Calculations on Zr2Co (#140) with PBEsol+DMFT yield a largest local d moment surviving at long times in the paramagnet of 0.156 μ_B, a largest unscreened (instantaneous) d-shell local moment of 1.442 μ_B and a quasiparticle mass enhancement factor m*/m_b of 1.132. Calculations on the neutral aluminum vacancy (VAl) in CrIrAl2 (#225) (32-atom cell) with TM yield a mean density of states in a window of roughly ±0.4 eV centred on E_F of 0.260 states/eV per atom, a DOS spin polarization near E_F of -19.42 %, a total magnetization of the cell of 24.36 μ_B and a maximum local spin moment of 2.991 μ_B. Calculations on a Ba2AuSi(11-20) slab (#160) (6.7 Å film) with r2SCAN yield a mean NN distance of 2.881 angstrom, a z_max − z_min of the slab's atomic positions of 4.697 angstrom and a shortest nearest-neighbor distance of 2.479 angstrom. Calculations on ZrTi5Co4Si6 (#38) with MACE-MPA-0 (machine-learned potential) yield a bulk modulus K of 172 GPa. With HSE06, we obtain for silver at the copper position (AgCu) (site 2 of 2) in copper(II) tantalate (#71) (1 in 4) a theoretical E_LUMO − E_HOMO of 1.683 eV, a total magnetization of the cell of 2 μ_B and a maximum local spin moment of 0.757 μ_B. Calculations on a neutral native barium interstitial (Ba_i) in Ba3In2O5Se (#123) (33-atom cell) with GW (G0W0@r2SCAN) yield a theoretical largest energy gap near the Fermi level of 1.565 eV and a theoretical E_LUMO − E_HOMO of 0.924 eV. With PET-OMat-S (machine-learned potential), we obtain for the neutral tellurium vacancy (VTe) (site 2 of 3) in Mg2Cd3HgTe6 (#115) (24-atom cell, from the pure elements) a formation energy E_f of 2.6 eV. Calculations on a Ti2Ni2Al(100) slab (#127) (13.4 Å film) with SevenNet-l3i5 (machine-learned potential) yield a surface energy σ of 1.8 J/m^2.